DFT results

formula	symmetry	experimental value	theory	result
NbTiAg2S4	Pc, monoclinic	-	r2SCAN+rVV10	ρ 5.35 g/cm³; decomposition energy ΔEd (compound minus competing phases) 15 meV atom⁻¹; cohesion energy 4.82 eV per atom; Fermi-level density of states 0.14 per eV per atom
vanadium dioxyfluoride	Cc, monoclinic	-	HSE06	computed direct band gap 2.94 eV
magnesium orthosilicate	Imma, orthorhombic	-	r²SCAN	net magnetization 0.00 μ_B/atom
CrThS3	Pnma	-	HSE06	computed direct band gap 2.16 eV
tungsten trioxide	P-42_1c, tetragonal	WO3 (P21/c): density 7.16 g/cm³ (crystalline, approximate), cohesive energy 2439.8 kJ/mol (enthalpy of atomisation at 298.15 K)	r2SCAN+rVV10	ρ 7.47 g/cm³; decomposition energy ΔEd (compound minus competing phases) -65 meV atom⁻¹; cohesion energy 6.54 eV per atom
LiCr2AlSi2	P4mm	-	r²SCAN	highest magnetic moment on any atom 2.46 μ_B; spontaneous magnetization 0.00 T; magnitude of the spin polarisation P at the Fermi energy 0.00 %; FM stabilisation energy against the most favourable competing order -140 meV per magnetic atom
TiSrO	Pmma, orthorhombic	-	r²SCAN	formation energy -1.93 eV per atom
FeCsO2	Cmce, orthorhombic	-	HSE06	computed direct band gap 4.46 eV; ρ 4.56 g/cm³; decomposition energy ΔEd (compound minus competing phases) 13 meV atom⁻¹